Computed values

V4O3F9 [P1, No. 1] by r2SCAN+U → hole mass (at 5° from b) 2.0 m_e, hole mass (at 10° from the normal to the bc plane) 13 m_e
GdRb3F6 [C2, No. 5] by r²SCAN → hole mass (along c) 23 m_e, hole mass (along b) 24 m_e
CaSHCl [C2/m, No. 12] by r2SCAN+rVV10 → hole mass (along b) 0.83 m_e, hole mass (at 13° from c) 28 m_e
InHoBa2S5 [Cmc2_1, No. 36] by r2SCAN+rVV10 → hole mass (along b) 0.68 m_e, hole mass (along c) 3.0 m_e, hole mass (along a) 3.3 m_e